Simulation summary

[PET-OMat-S (machine-learned potential)] Mg3CdHf4Ni6 [Pm]: lowest optical phonon at the zone centre (negative if imaginary) = 62.25 cm⁻¹
[SevenNet-l3i5 (machine-learned potential)] NbHf₂TiO₈ [Cm], +1.2% uniaxial strain along [001]: volume = 14 Å³/atom
[PET-OMat-S (machine-learned potential)] Ni₃Pd₂Co₂ [C2/m]: volume = 12 Å³/atom
[PET-MAD-S 1.6 (machine-learned potential)] CuAsN₂ [C2]: energy of formation = 0.5 eV/atom
[optB88-vdW+SOC] Cu₅Rh [P2/m]: net moment = 0.0 μB/atom
[HSE06+D3] YSCl [Pmmn] (remark: doubtful): mean electron mass = 0.72 m_e
[optB88-vdW] Co2Ga2Se5 [P-3m1], at 3 GPa: spin polarisation near the Fermi level = 58.55 %, largest spin moment on one atom = 0.985 μB
[HSE06] Ni₄PtCoW₆ [Amm2], -4.5% biaxial strain in the (100) plane, other dimensions held: theoretical band gap = 0.0 eV
[r2SCAN] Mg2AgAu3Zn10 [Cm]: density = 9.108 g/cm³, mean distance to the nearest neighbour = 2.639 Å, lattice constant a = 10.40 Å, lattice constant b = 8.599 Å, lattice constant c = 5.949 Å, β of the conventional cell = 106.2 °
[r2SCAN] BiAc₂Li₄Rb₂Sb₃ [Cm]: energy of formation = -0.9 eV/atom
[r2SCAN+rVV10] Sr4Ru2CoNiSi4 [P1]: energy of formation = -0.5 eV/atom
[r2SCAN] HfAlAgSe₄ [I-4]: hole mass (harmonic mean over directions) = 1.282 m_e
[AM05] chalcopyrite GaAgTe₂, +1% uniaxial strain along [110], other dimensions held: theoretical band gap = 0.4 eV; vs experiment: unstrained GaAgTe2 (chalcopyrite, I-42d): band gap 1.32 eV (300 K)
[BEEF-vdW] BaCu4P2 [R-3m], -3% biaxial strain in the (0001) plane: density of states within about 0.2 eV of the Fermi level = 0.306 states/eV per atom
[PBEsol] BeSnPBi [Cc]: energy of formation = 0.0 eV/atom
[MACE-MPA-0 (machine-learned potential)] Ta12FeOs3 [I4/mmm]: shear modulus (Hill average) = 90.99 GPa, Young's modulus (Hill average) = 247.1 GPa, elastic constant C11 = 405.6 GPa, elastic constant C12 = 245.8 GPa, elastic constant C13 = 221.0 GPa, elastic constant C33 = 422.7 GPa
[r2SCAN] Mn₂Mg₂S₃Se [R3m] (remark: not the ground state): volume = 23 Å³/atom
[RPA@r2SCAN] MoTi₃ [Cmcm]: energy of formation = 0.0 eV/atom
[PET-OMat-S (machine-learned potential)] InGaTeS [R3m], Cm order with 100% unlike pairs (remark: doubtful: it includes the strain energy of another functional's geometry): energy of formation = -0.4 eV/atom
[r2SCAN] Ni3In2Sn3 [R-3m]: density = 8.310 g/cm³, mean distance from the Ni site to its 12 nearest neighbours = 3.030 Å
[vdW-DF-C09] Cd₂Mg₂SSe₂Te [Amm2]: mean electron mass = 0.14 m_e
[EV93] Ni₃Pt₄Mn₂Fe₃ [P2/m] (remark: not the ground state): density of states within about 0.4 eV of the Fermi level = 0.860 states/eV per atom, spin polarisation near the Fermi level = -25.10 %, largest spin moment on one atom = 3.317 μB
[PBEsol] Ni₆NbTi₅ [Immm]: lowest optical phonon at the zone centre (negative if imaginary) = 65.87 cm⁻¹
[r2SCAN] FeNaRb₂Br₆ [Fm-3m], on the lattice of Cs2NaFeBr6 (remark: doubtful): mean electron mass = 3.01 m_e
[PBEsol] Sr₂Cs₂PAs [P4mm], -2.25% biaxial strain in the (001) plane, other dimensions held: theoretical smallest direct gap = 1.339 eV
[r2SCAN+D3(BJ)] C₈H₁₀N₂O₃ [Cc], at 4 GPa: lowest optical phonon at the zone centre (negative if imaginary) = 77.21 cm⁻¹
[OFR2] AlZr₃Se [Cmcm], on the lattice of Zr3AlS: theoretical band gap = 0.0 eV
[HISS] Ni₃Fe₇ [C2/m], -1% uniaxial strain along [001] (remark: doubtful: the cells may be in different spin or electronic states, so their differences needn't come from the stated change): net moment = 2.3 μB/atom; vs experiment: unstrained Fe0.7Ni0.3 (alloy, fcc, Fm-3m): saturation moment per atom 1.16 μB (powder, 5 K, 5 μm single-crystal particles, magnetization curve extrapolation)
[PBEsol] MgAsF₅ [Immm] (remark: doubtful: the cell is unstable against strain in DFT): shear modulus (Hill average) = 32.04 GPa, Young's modulus (Hill average) = 84.59 GPa, Poisson's ratio (Hill average) = 0.320, longitudinal speed of sound in a polycrystal = 5.974 km/s, transverse speed of sound in a polycrystal = 3.074 km/s, elastic Debye temperature = 429.5 K
[r2SCAN] Au₅Co₄ [I4/mmm], spins ferromagnetic: net moment = 0.9 μB/atom
[r2SCAN] Fe₆BSi₂ [P-62m], -1.5% biaxial strain in the (0001) plane: lattice constant a = 6.062 Å, lattice constant c = 2.990 Å, density = 7.017 g/cm³, mean distance to the nearest neighbour = 2.232 Å, shortest distance from Fe to its first shell of neighbours = 2.091 Å, longest distance from Fe to its first shell of neighbours = 2.990 Å
[PBEsol] AlIrCo [F-43m], spins parallel: lattice constant a = 5.701 Å, density = 9.969 g/cm³, mean distance to the nearest neighbour = 2.469 Å